First-principles data

Compound	Space group	Case	Functional	Remark	Result	experiment
InGa3Te4	P63mc	Hg substituting for Ga (site 3 of 3), 1 in 18	rVV10	-	density of states within about 0.4 eV of the Fermi level 0.096 states/eV per atom	-
GeS2	I-42d	Cu substituting for Ge, 1 in 10	HSE06	doubtful: it includes the strain energy of another functional's geometry	substitution energy 3.9 eV	-
lanthanum scandate	P-6m2	-	TPSS	-	hole mass (harmonic mean over directions) 1.507 m_e	-
AsCaNi2Si	I4mm	-	r2SCAN	-	lattice constant a 3.994 Å; lattice constant c 9.765 Å; density 5.552 g/cm³; mean distance to the nearest neighbour 2.455 Å; shortest distance between two atoms 2.279 Å	-
CaSiSr	P31m	Ga_Si defect (next to 6 Ca and 3 Sr), on 1 of 9 sublattice sites	HSE06	-	net spin moment of the cell 1 μB; largest spin moment on one atom 0.046 μB	-
BC3FeMn3	Pm	-	r²SCAN+rVV10	-	net moment 1.1 μB per atom	-
LaPd7	Fm-3m	-	optB88-vdW	-	density of states within about 0.4 eV of the Fermi level 1.073 states/eV per atom	-
Ba2SrLa4O9	R3	-	r2SCAN	-	energy of formation -3.4 eV per atom	-
B-tantalum pentoxide	C2/c	Ir_Ta defect, 12.5% Ir-doped	mBEEF	-	net spin moment of the cell 1.999 μB; largest spin moment on one atom 1.059 μB	-
CaF6Mn(001)	Fm-3m	8.1 Å thick film	PBEsol+U	-	ionization potential 8.8 eV	-
D03 Fe3Ga	-	-	HSE06	-	density of states within about 0.4 eV of the Fermi level 0.421 states/eV per atom; spin polarisation near the Fermi level -47.76 %; largest spin moment on one atom 3.218 μB	ordered moment = 1.5 μB (for Fe, 298 K, site A)
BaHLiO	P4/nmm	neutral V_H defect, calculated in a cell of 32 atoms	r2SCAN	-	mean outward shift of the defect site's first shell of neighbours 0.068 Å; largest shift of a host atom 0.068 Å	-
Mo4NbTa4	Imm2	-	r²SCAN+D3(BJ)	-	energy of formation -0.2 eV per atom	-
Ag2Hf5Ta	P-4m2	-	PET-OMAD-S (machine-learned potential)	-	volume 20 Å³ per atom	-
ordered Cd0.75Hg0.25S	Pm	Li_Cd defect (site 2 of 3), on 1 of 12 sublattice sites	r2SCAN	-	lattice constant a 6.783 Å; lattice constant b 4.138 Å; lattice constant c 7.173 Å; mean distance from the doped site to its 4 nearest neighbours 2.437 Å; change in volume per atom -1.523 %	-
BaSSe2	P-421m	-	SevenNet-l3i5 (machine-learned potential)	without LO-TO splitting	top optical phonon 297 cm⁻¹	-